Simulation summary

Mo4W2TaTi (space group P4/mmm) / r2SCAN / lattice parameter a: 4.480 Å / c-axis length: 6.340 Å / theoretical density: 12.79 g/cm³ / ⟨dNN⟩: 2.742 Å
GaInBP3 (space group P3m1), -0.5% isotropic strain within the (0001) plane / HSE06 / lattice parameter a: 3.724 Å / c-axis length: 9.406 Å / theoretical density: 4.238 g/cm³ / ⟨dNN⟩: 2.198 Å / d_min(In–first shell): 2.433 Å / longest In–neighbour distance in the first coordination sphere: 2.508 Å
Si2CSn (space group Fmm2) / r2SCAN / lattice parameter a: 3.677 Å / b-axis lattice constant: 8.951 Å / c-axis length: 9.069 Å / theoretical density: 4.159 g/cm³ / ⟨dNN⟩: 1.994 Å / d_min(Si–first shell): 1.918 Å
Ti2ZrScP2 (space group I4mm) / r2SCAN / lattice parameter a: 3.707 Å / c-axis length: 14.42 Å / theoretical density: 4.924 g/cm³ / ⟨dNN⟩: 2.656 Å
hexagonal SnPt, +1.5% isotropic strain within the (0001) plane / r2SCAN / lattice parameter a: 4.198 Å / c-axis length: 5.433 Å / theoretical density: 12.57 g/cm³ / ⟨dNN⟩: 2.747 Å / d_min(Pt–first shell): 2.717 Å / longest Pt–neighbour distance in the first coordination sphere: 2.778 Å; vs lab value: unstrained SnPt (niggliite, P63/mmc): a = 4.1, c = 5.432 Å; unstrained SnPt (niggliite, nickeline group, P63/mmc): density 13.18 g/cm³
InAcF6 (space group R-3m), pressurized to 8 GPa / r2SCAN / lattice parameter a: 7.083 Å / c-axis length: 7.283 Å / theoretical density: 7.177 g/cm³ / ⟨dNN⟩: 2.104 Å / mean distance between the indium site and the 6 closest atoms: 2.038 Å
rutile VO2 (space group P42/mnm), at 2.5 GPa / r2SCAN / lattice parameter a: 4.524 Å / c-axis length: 2.822 Å / theoretical density: 4.768 g/cm³ / ⟨dNN⟩: 1.906 Å / d_min(V–first shell): 1.906 Å / longest V–neighbour distance in the first coordination sphere: 1.918 Å; vs lab value: VO2 (C4 (rutile type), P42/mnm) at ambient pressure: density 4.65 g/cm³; VO2 (rutile R, P42/mnm) at ambient pressure: a = 4.55, c = 2.86 Å (high-temperature phase)
TaLi7O6 (space group R3), -1.2% [0001] uniaxial strain / r2SCAN / lattice parameter a: 5.535 Å / c-axis length: 14.40 Å / theoretical density: 4.244 g/cm³ / ⟨dNN⟩: 1.915 Å / d_min(O–first shell): 1.855 Å / longest O–neighbour distance in the first coordination sphere: 2.068 Å